{"formula": "O vacancy decorated with NH near the interface of amorphous SiO2 on amorphous InGaZnO4", "case": "1.6 Å into the amorphous SiO2 from interface 1", "xc": "HSE", "remark": "one site in one model; not checked against measurements", "ΔE_pass vs. gas-phase N2 and H2 molecules, negative if exothermic, E_F at the mid-gap of a-InGaZnO4 [eV]": 0.34, "energy of the passivation reaction with NH3 that releases H2 (negative = exothermic), E_F at midgap of amorphous InGaZnO4 [eV]": 1.45}
{"formula": "Ga dangling bond (backed by three N) with added NH2 near the interface of HfO2 on GaN(0001)", "case": "0.7 Å into the GaN from interface 1, the Ga face, (0001), of GaN against HfO2", "xc": "HISS", "remark": "one site in one model; the site was built around H, so may be tight; a lower structure may be missing; the passivant also bonds to other atoms; its depth differs with its charge; not checked against measurements", "ΔE_rxn for passivation against N2 and H2 molecules at a mid-gap E_F of GaN (negative exothermic) [eV]": -1.72, "passivation energy E_pass (NH3 in, 1/2 H2 out, negative = exothermic) at midgap Fermi level of GaN [eV]": -0.49}